Calculated properties

compound; symmetry; system; method; E_vac − E_VBM [eV]
BiCaLaO₆Sr (010) surface; #7; O termination above O and SrO, from the bulk band edges; hybrid DFT (HSE06); 7.0
eulytite-type Bi₄Ge₃O₁₂ (110) surface; -; O termination above half a layer of Bi, O and Ge, from the bulk band edges; hybrid DFT (HSE06); 7.3
Fe₂O₁₂S₃ (101̄4) surface; #148; O termination above Fe₂O₃, from the bulk band edges; hybrid DFT (HSE06); 9.0
C₁₀H₂₀CaN₂O₈S₂ (011) surface; #2; O termination above 2 H, from the bulk band edges; hybrid DFT (HSE06); 7.7
C₈H₁₀BaN₂O₇ (111) surface; #15; 2 H (out of CH₄O₂) termination above O, half a layer of H, CH₂O₂ (out of CH₄O₂) and H, from the bulk band edges; r²SCAN+rVV10; 6.5
AgAlSe2; R-3m; (01-18) surface, ending in Se over AgAl, from the bulk band edges; hybrid DFT (HSE06); 6.6
MnRh2O4; Fd-3m; (100) surface, ending in half a plane of Mn over 2 O, from the bulk band edges; hybrid DFT (HSE06); 5.3
AsSbSnSr₂ (100) surface; #11; SnSb termination above Sr, from the bulk band edges; r²SCAN+rVV10; 4.0
6H-perovskite Ba₃CaO₉Ru₂ (101̄0) surface; -; half a layer of Ba₂Ca₂ termination above O, from the bulk band edges; DFT (r2SCAN); 3.1
copper indium gallium selenide Cu₂InGaSe₄; #82; (102) facet, Se termination above Cu₂InGaSe₂, from the bulk band edges; hybrid DFT (HSE06); 5.6
Sr3Ge2As4; P21/c; (010) surface, ending in Sr2As over As, from the bulk band edges; hybrid DFT (HSE06); 4.3
ordered In₀.₅Al₀.₅Cl₂ (001) surface; #62; 2 Cl termination above In, Al and Cl, from the bulk band edges; r²SCAN+rVV10; 6.7
Ba3Sb2O; Pbam; (110) surface, ending in Ba over Ba and Sb, from the bulk band edges; r²SCAN+rVV10; 2.8
SrCoRuO6; P312; (10-11) surface, ending in 2 O over Ru, from the bulk band edges; r²SCAN+U; 5.9
lanthanum phosphide LaP₅; #11; (010) facet, 2 P termination above P, from the bulk band edges; DFT (r2SCAN); 4.9
LiRuF6; R-3; (01-12) surface, ending in F over 2 F, from the bulk band edges; hybrid DFT (HSE06); 10.6
KC₆O₃NH₂Cl₂ (010) surface; #2; O termination above H, from the bulk band edges; hybrid DFT (HSE06); 5.8
Ba₂GeSe₂Te₂ (101̄) surface; #11; Ba termination above Te, from the bulk band edges; r²SCAN+rVV10; 4.2
silver bismuth copper fluoride AgBiCu₂F₈; #97; (001) facet, half a layer of Cu termination above 4 F, from the bulk band edges; DFT (r2SCAN); 6.9
MgO₁₂P₃Ti₂ (112̄6) surface; #167; O (out of 4 O) termination above 2 O, O (out of P₂O), 2 Ti, PO₃, half a layer of Mg, 2 P (out of P₂O), 3 O (out of 4 O) and O, from the bulk band edges; DFT (r2SCAN); 4.9
Rb2SiAs2; Ibam; (130) surface, ending in Rb over As and As, from the bulk band edges; r²SCAN+rVV10; 2.0
thallium iron sulfide TlFe₂S₂; #63; (041) facet, Tl termination above S, from the bulk band edges; hybrid DFT (HSE06); 4.3
ordered Sr₀.₅Ca₀.₅N (311̄) surface; #12; Ca termination above Sr₂N₄, from the bulk band edges; DFT (r2SCAN); 2.6
lanthanum niobium oxide LaNb₃O₉; #12; (110) facet, 2 O (out of NbO₂) termination above Nb (out of NbO₂) and O, from the bulk band edges; DFT (r2SCAN); 8.4